Ca$_4$NAsTe [#63] / GGA-PBEsol / average electron effective mass 0.30 m₀
K$_2$HfBrI$_5$ [#107] / TASK (remark: doubtful) / average electron effective mass 1.28 m₀
lithium zinc aluminum oxide (LiZn$_2$AlO$_4$) [#121] / r²SCAN / average electron effective mass 0.34 m₀
lanthanum yttrium indium oxide (LaY$_3$In$_4$O$_{12}$) [#6] / GGA-PBEsol / average electron effective mass 0.39 m₀
silver lanthanum yttrium selenide (Ag$_2$LaYSe$_4$) [#10] / GGA-PBEsol (remark: doubtful) / average electron effective mass 0.84 m₀
zinc hafnium oxide (Zn$_2$HfO$_4$) [#227] / vdW-DF3-opt2 / average electron effective mass 0.33 m₀
GaAlAsSb [P3m1] / LDA / average electron effective mass 0.12 m₀
AuPSeS [#1] / r²SCAN+D3(BJ) (remark: doubtful: the gap is so narrow that the bands may be inverted) / average electron effective mass 0.32 m₀
scandium aluminum gallium nitride (ScAl$_3$Ga$_2$N$_6$) [#156] / r²SCAN / average electron effective mass 1.02 m₀
Sr$_2$Sb$_2$O$_2$S$_3$ [#12] / LDA / average electron effective mass 0.35 m₀
CsMg4PAs2 [P4/mmm] / vdW-DF3-opt1 / average electron effective mass 0.34 m₀
ordered AgAlS$_{0.5}$Se$_{1.5}$ [#5] / LDA / average electron effective mass 0.14 m₀